Computed values

Hf3ZrCN3 [#160] by PET-OMat-S (machine-learned potential) → volume per atom 12.0 Å³/atom
LiScF4 [#166] by DFT (PBEsol) → volume per atom 11.0 Å³/atom
Ba2Hf2O5S [#139], -1.5% [110] uniaxial strain by DFT (PBE) → volume per atom 16.3 Å³/atom
WTi3Si2Ge2 [#6] by DFT (PBEsol) → volume per atom 15.0 Å³/atom
Al2In2BiAs2Sb [#25], -3% [010] uniaxial strain by r2SCAN meta-GGA → volume per atom 29.0 Å³/atom
In3Ga3S2Se4 [#8], (001) in-plane biaxial strain of -0.75% by SevenNet-0+D3(BJ) (machine-learned potential) → volume per atom 25.8 Å³/atom
GaAl4P4As [#160] by PET-OMat-S (machine-learned potential) → volume per atom 21.4 Å³/atom
AgCu2Al3 [#42] by r2SCAN meta-GGA → volume per atom 14.7 Å³/atom
B3N2P [#38] by r2SCAN+D3(BJ) → volume per atom 11.2 Å³/atom
In2AlP2Sb [#44] by WC → volume per atom 26.9 Å³/atom
TaMo3S8 [#44], (010) in-plane biaxial strain of +4.5% by DFT-LDA → volume per atom 18.4 Å³/atom
Ba2SrTi3O9 [#6], (001) in-plane biaxial strain of -2.4% by DFT (PBEsol) → volume per atom 12.3 Å³/atom
BaCaHf2O6 [Amm2] by TPSS → volume per atom 14.2 Å³/atom
Cd5ZnS3Se3 [#156] by r2SCAN meta-GGA → volume per atom 26.1 Å³/atom
Sr2HfSnSe6 [P4/mmm], at 2.5 GPa by PET-MAD-S 1.6 (machine-learned potential) → volume per atom 27.3 Å³/atom
Zn3SeTe2 [#119], -1.2% [001] uniaxial strain by DFT (PBEsol) → volume per atom 25.9 Å³/atom